compound	space group	case	method	calculated min. direct gap [eV]
Sr₃MgPtO₆	R3̄c	-	PBEsol	2.798
ordered Sn₀.₇₅Ge₀.₇₅Si₁.₅N₄	P1	-	revTPSS	2.758
Ca₃AsSb	Pm3̄m	-	GW (G0W0 from PBE)	0.968
cubic Rb₂SnI₆	-	(001)-plane biaxial strain: -1.2%	HSE06	0.815